First-principles data

compound & space group & case & functional & remark & electron band mass [mₑ] \\
\hline
rhombohedral Ir$_4$Sb$_4$SeS$_3$ & R3 & - & GGA-PBEsol & - & 0.69 \\
monoclinic HfWO$_5$ & C2/m & +1% uniaxial strain along [001], other dimensions held & r²SCAN & doubtful & 1.32 \\
monoclinic C$_2$H$_8$MnN$_2$O$_4$Te$_2$ & P2$_1$/c & at 8 GPa & HSE & - & 0.63 \\
hexagonal CaGaAsO & P6$_3$mc & +2.25% shear strain between [0001] and [1-100] & GGA-PBEsol & doubtful & 0.13 \\